## Al2BaSe4 (Cccm, no. 66)
r²SCAN results
static relative permittivity: 8.2

## In4Sb2S3 (P-3m1)
rVV10 results
average volume per atom: 26.2 Å³/atom